First-principles data

Calculations on the band of the Ge-H stretch of GeH bonded to three Ge (one mode per cell) at the reacting site before the step SiH2Cl2(g) → SiHCl2* + H* (at two bonded surface atoms (bare Ge and bare Ge)) on H/Ge(110) (H-capped everywhere but the reacting site) (supercell cross-section 1.4 nm²) with r2SCAN+rVV10 yield a vibrational frequency in the harmonic approximation of 2020 cm-1, an anharmonic wavenumber estimated from a Morse potential of 1939 cm-1 and a harmonic wavenumber after deuteration (H → D) of 1438 cm-1.
Calculations on the aqueous cleavage of the Si-Ge bond of Si(GeH3)(OH)2-GeH3 (a cluster model of SiGe) by NH3 (3 further explicit waters, etchant at 1 mol/L, associative path) with ωB97M-V/C-PCM//B3LYP-D4 (remark: this method missed its lab check; ωB97M-V's barriers for Ge and SiGe are far above those from measured etch rates) yield a Gibbs free energy of activation ΔG‡ at 25 °C for the greatest climb from the reactants or any previously reached minimum of 71.0 kJ/mol and a log10 of the pseudo-first-order Eyring rate constant per bond in s⁻¹ at 25 °C and 1 mol/L etchant of 0.3.
Calculations on the etch step (*NH)(*O)2SiF + HF(g) → (*O)2SiF2···*NH2 (HF adding across the Si-N back bond; NH in place of one of the site's O neighbours) on hydroxylated α-cristobalite SiO2(101) surface with a single-silanol density of 4.9 OH/nm² (1.63 nm^2 surface supercell) with transition-state theory on ωB97M-V//r2SCAN+rVV10 (remark: r2SCAN+rVV10 missed its lab check on barriers) yield a common logarithm of the reaction frequency per free site in s⁻¹ at 25 °C, gas supplied at 1 Torr of -9.0, a common logarithm of the reaction frequency per free site in s⁻¹ at 250 °C, gas supplied at 1 Torr of -4.1, a common logarithm of the reaction frequency per free site in s⁻¹ at 600 °C, gas supplied at 1 Torr of -1.5, a log10 of the rate coefficient in s⁻¹ for crossing the activation barrier from the adsorbed state, 25 °C of -5.1, a log10 of the rate coefficient in s⁻¹ for crossing the activation barrier from the adsorbed state, 250 °C of 2.4 and a log10 of the rate coefficient in s⁻¹ for crossing the activation barrier from the adsorbed state, 600 °C of 6.4.
With transition-state theory with Eckart tunneling on PBE0-D3(BJ)//ωB97X-D3(BJ), we obtain for the gas-phase reaction RuO4 + cyclo[NHSiH2NHSiH2] → RuO3(cyclo[NSiH2NHSiH2])(OH) (second reactant: a molecular model of a silazane ring of two Si; surface modeled: silicon nitride) (remark: not checked against measurements; a structure keeps a stray imaginary mode; spin-contaminated) a log₁₀ of the second-order rate constant (cm³ molecule⁻¹ s⁻¹) in the infinite-pressure limit at 100 °C of -31.0, a log₁₀ of the second-order rate constant (cm³ molecule⁻¹ s⁻¹) in the infinite-pressure limit at 200 °C of -27.4, a log₁₀ of the second-order rate constant (cm³ molecule⁻¹ s⁻¹) in the infinite-pressure limit at 300 °C of -25.1 and a log₁₀ of the second-order rate constant (cm³ molecule⁻¹ s⁻¹) in the infinite-pressure limit at 400 °C of -23.4.
Calculations on the close-packed B-type step (triangular microfacet) on the N-terminated (111) surface of titanium(III) nitride (Fm-3m) (single-height unreconstructed steps separated by 6.0 Å terraces on (331), edge termination ranked second in stability by PBEsol at the centre of the chemical potential window, lowest coordination number 2 on N, surplus of 0.33 N atoms per period with respect to bulk and terraces, evaluated at the N site having 2 neighbours out to 2.53 Å) with GGA-PBEsol yield an outward relaxation perpendicular to the vicinal surface relative to the bulk-terminated position of 0.01 Å and an average bond length change relative to bulk of -14.4 %.
With r2SCAN+rVV10, we obtain for the reaction Hf* + 4 Cl* + en(g) → Hf vacancy + HfCl4(en)(g) (en = ethylenediamine) at a top Hf atom (originally bonded to 4 O and 3 Cl) on surface-chlorinated monoclinic HfO2(-111) (Cl coverage: 9.2 atoms/nm²) (1.31 nm^2 surface supercell) (remark: not checked against measurements; includes the strain of a crowded layer; may include a rearrangement of the surface) an overall reaction energy, normalised to the number of atoms removed of -0.61 eV.
With HSE06 ΔSCF on r2SCAN+rVV10 geometries, we obtain for an Al atom (bonded to 3 Cl, and to 2 O of the surface) of intact adsorbed AlCl3 on InGaZnO4 (amorphous, bare surface) (at a coverage of 0.86/nm²) (remark: its lab check passed, but had no case like this; one small patch, and a learned potential made the glass; its calibration, in a metal, may not carry over) an Al 2p3/2 core-level binding energy (CLBE, from the surface's pre-adsorption vacuum level, aligned to one measured peak) of 80.73 eV.
Calculations on a Si dangling-bond center (•Si≡N3) with its Si replaced by Al near the interface between SiO2 and the underlying Si3N4 (2.0 angstroms inside the Si3N4 (amorphous) from interface 1) with TASK (remark: one site in one model; the same calculation in HSE06 missed its lab check) yield a thermodynamic transition level ε(0/-1) relative to the valence band maximum of amorphous Si3N4 of 2.82 eV.
Calculations on the MoO(NH)Cl3(ad) → MoO(HCl)NCl2(ad) step on the Mo/N termination of β-Mo2N(001) with r2SCAN+rVV10//rev-vdW-DF2 (remark: this method puts whole depositions too far uphill) yield a ΔE of reaction with adsorbates at infinite separation of 1.54 eV.
With ωB97M-V//ωB97X-D3(BJ), we obtain for a ligand-transfer intermediate in the gas-phase reaction BCl3 + AlH3 → BHCl2 + AlH2Cl (2S+1 = 1, both reactant-side and product-side bonds present) (remark: not checked against measurements) a relative enthalpy ΔH at 298 K (isolated reactants taken as zero) of -97.6 kJ/mol.
With RPBE//r2SCAN+rVV10, we obtain for the reaction SiH3Cl(g) → SiH2Cl* + H* (dissociative adsorption) at the two atoms of one dimer (bare Si and bare Si) on otherwise H-covered Si(001)-2×1 (2.36 nm² cell) (remark: not checked against measurements) an E_ads before reaction (negative = bound) of 0.01 eV and a ΔE_rxn from the separated reactants to the product of -1.78 eV.
With transition-state theory on ωB97M(2)//PBE0-D3(BJ), we obtain for the gas-phase reaction AsF3 + NH3 → AsF2(NH2) + HF (remark: not checked against measurements; the barrier from the reactants' complex may be much higher) a common logarithm of the pseudo-unimolecular rate constant in s⁻¹ at 200 °C with the co-reactant at 100 Pa of -4.1, a common logarithm of the pseudo-unimolecular rate constant in s⁻¹ at 300 °C with the co-reactant at 100 Pa of -2.9 and a common logarithm of the pseudo-unimolecular rate constant in s⁻¹ at 400 °C with the co-reactant at 100 Pa of -2.0.
With r²SCAN, we obtain for H at an interstitial site in amorphous In-W oxide (In:W = 14:1 at. ratio) (structure 1, 156 atoms per cell) (remark: a learned potential made the glass; not checked against measurements; the RPA puts such levels lower in energy) a (+1/-1) transition level below the conduction band minimum (most stable site for each charge state, hydride only for charge -1) of -1.37 eV and a (+1/-1) charge transition level below the conduction band minimum, between the most stable site of each charge state of -1.07 eV.
With LAK with a full core hole on r2SCAN geometries, we obtain for an O atom (neighbours Zn at 1.92 Å (which has 4 O), Zn at 1.96 Å (4 O), Zn at 1.97 Å (4 O), Zn at 2.03 Å (4 O)) in a-In–Ga–Zn–O with cation ratio In:Ga:Zn = 1:1:4 (quenched sample no. 4, free of defects, convolved with a 1 eV broadening function, energies calibrated on the observed peak of ZnO) (remark: such values missed their lab check; a learned potential made the glass) an O K-edge absorption onset at a cross section of 0.25 Mb of 532.45 eV, a spectral centroid Ec of the oxygen K-edge absorption in the range 528 to 548 eV of 538.70 eV, a location of the 1st of 2 maxima in the O K-edge absorption cross-section of 535.4 eV and an O K-edge XAS peak position (peak 2 of 2) of 537.1 eV.
Calculations on YPd2Ga (Pnma) (r2SCAN-relaxed structure, c < b < a) with PBEsol + Boltzmann transport with a constant mean free path (remark: the same calculation in r2SCAN missed its lab check) yield an apparent carrier density 1/(e·abs(⟨RH⟩)) at 295 K of 2.34 ×10²² cm⁻³ and a μ_Hall/ℓ (T = 295 K, MFP ℓ in nm) of 1.60 cm²/(V s).
Calculations on the gas-phase dissociative ionization e⁻ + SnH(CF3) → Sn(CF3) + H⁺ + 2 e⁻ with CCSD(T)//ωB97X-D3(BJ) (remark: not checked against measurements) yield a thermochemical reaction threshold ΔE(0 K) of 16.20 eV.
Calculations on a single Mo adatom on the Cu(111) surface alloy with 25 at.% Pb in the outermost layer with transition-state theory on r2SCAN+rVV10 (remark: not checked against measurements; the adatom is metastable, as it's lower once it enters or rearranges the surface; functionals disagree on its spin; the added element's arrangement is assumed) yield a single-path hopping rate in the most favorable direction at 25 °C of 9300 s⁻¹, a single-path hopping rate in the most favorable direction at 100 °C of 440000 s⁻¹, a single-path hopping rate in the most favorable direction at 250 °C of 3.6e+07 s⁻¹ and a single-path hopping rate in the most favorable direction at 400 °C of 4.1e+08 s⁻¹.
Calculations on rock salt AlN with Ge on 18.8% of the cation sites and compensating vacancies on 6.25% of the cation sites (stress-free, one quasi-random Al36Ge9N48 cell) with r²SCAN (remark: not checked against measurements) yield an a-axis length of 4.067 Å.
Calculations on the reaction MoCl5 → MoCl4* + Cl* at a full inhibitor layer of methanesulfonic acid (bound by MeSO3H → CH3SO3* + ½ H2; 6.1 per nm²), less one molecule per cell, on pristine W(110) (simulation cell cross-section 1.48 nm²) with optB88-vdW//r2SCAN+rVV10 (remark: not checked against measurements; the inhibitors move aside, over an unknown barrier) yield an energy change of reaction from isolated reactants to adsorbed products of -1.76 eV.
With PBEsol (partly with r2SCAN force constants) + T-matrix and Boltzmann transport, we obtain for Bi on Si's site in 3C-SiC (F-43m) (charge +1, no free-carrier scattering) (remark: the same calculation in r2SCAN missed its lab check on dopants that give free carriers; the defect's scattering is probably a little low; from a small supercell, whose images affect the defect strongly) a lattice thermal conductivity κL (300 K, 1e17 defects/cm³) of 477 W/m·K, a phononic thermal conductivity at 300 K with 1 × 10¹⁸ defects per cubic centimeter of 445 W/m·K, a κph (T = 300 K, n_def = 1 × 10¹⁹ cm⁻³) of 343 W/m·K and a lattice contribution to the thermal conductivity at 300 K with 1 × 10²⁰ defects per cm³ of 160 W/m·K.
With HSE06 ΔSCF on r2SCAN+rVV10 geometries, we obtain for a Ga atom (bonded to 3 C, and to N of the surface) of intact adsorbed GaMe3 on AlN(0001) slab with a mixed top termination of 75% Al–NH2 and 25% Al–NH3 (at a coverage of 1.00/nm²) (remark: not checked against measurements; the slab has an unscreened polarization field) a Ga 2p3/2 core-level shift (CLS) from gallium coordinated to 3 C in an isolated GaMe3 molecule of -2.72 eV.
With r²SCAN, we obtain for Cl-for-Ti substitution at the (113) twin interface in TiSi2 with the C54 structure (on the Ti site 0.5 Å from the boundary plane, 1 solute atom per 0.72 nm², a < b < c setting) (remark: not checked against measurements; the solute relaxes over 1 Å off that site) an energy of the segregated solute minus that of the solute on a substitutional site in bulk TiSi2 of -2.13 eV.
Calculations on In vacancy decorated with 3 H atoms near the amorphous HfO2/amorphous In3GaZn2O8 interface (3.2 angstroms inside the In3GaZn2O8 (amorphous) from interface 1) with HSE (remark: one site in one model; includes a wider rearrangement of the stack; not checked against measurements) yield an E_bind(3 H) referenced to free atoms, positive for binding, q = 0 for both initial and final states of 13.29 eV.
Calculations on the second intermediate in the aqueous cleavage of the Si-H bond of Si(OSiH3)3-H (a cluster model of silicon's native oxide) by OH⁻ with N(CH3)4⁺ (3 further explicit waters, etchant at 1 mol/L, its parts already together, associative path; at this point: with the bond broken and a new group on the center) with ωB97M-V/SMD//B3LYP-D4 yield a partial charge on the central Si from IAO population analysis of 1.91 e and a q_IAO(leaving H) of -0.51 e.